{"formula": "Al1 As2 Ga2 In1 N2", "sg": "P3m1, trigonal", "case": "1:1 superlattice", "xc": "WC", "average volume per atom [Å³ per atom]": 17.7}